1. rhombohedral TlRbBr3 (R-3), barium substitutional on rubidium, on 1 of 6 sublattice sites: r2SCAN unit cell dimension a 8.386 Å, unit-cell edge length c 19.41 Å, mean distance between the dopant and its 6 nearest neighbours 3.294 Å, volumetric strain based on volume per atom 2.298 %
2. Cs2NaCrF6 (Fm-3m), (110) surface, 9.2 Å film: HSE06 ionization potential 6.72 eV
3. cubic Au12Ge (Im-3): r2SCAN unit cell dimension a 7.748 Å
4. monoclinic AsS2 (P21): HSE06+D3 calculated maximum bandgap in the neighbourhood of the Fermi energy 2.212 eV, calculated energy gap between occupied and unoccupied states 2.212 eV